formula	symmetry	case	functional	result
YSc₂	R3̄m, rhombohedral	-	PBEsol	E_f 0.04 eV per atom
Ge₂CO₂	I4̄m2, tetragonal	ultrathin sheet, 1-layer slab	PBE+D3(BJ)	E_vac − E_CBM 5.89 eV
B2 NiAl(110) slab	-	16.4 Å slab	PBE	DOS near EF (about ±0.2 eV) 0.462 states/eV per atom
ordered Sc₀.₅In₀.₅N	Pmmn, orthorhombic	-	revPBE	theoretical band gap 1.86 eV